Ba3Ga2Ge4O14 (P321); r²SCAN; in-plane (ab) electron effective mass 0.39 m0; c-axis electron effective mass 0.36 m0